First-principles data

| Crystal | Space group | Case | Method | Remark | Result |
|---|---|---|---|---|---|
| Mg6PbO8 | Fm-3m | - | HSE06+BSE | - | 589 nm refractive index with excitonic contributions included 1.919 |
| ordered Mg<sub>0.25</sub>Zn<sub>0.75</sub>O | #121 | +1% uniaxial deformation along [100] | rigid-ion Morse (force field) | - | volume per atom 11.8 Å3/atom |
| RbCaCO<sub>3</sub>F | #187 | in the RbSrCO<sub>3</sub>F lattice | DFT (r2SCAN) | without LO-TO splitting | maximum zone-center phonon frequency (no LO-TO splitting) 1443 cm-1 |
| CdHg<sub>3</sub>STe<sub>3</sub> | #38 | - | OFR2 | - | volume per atom 32.2 Å3/atom |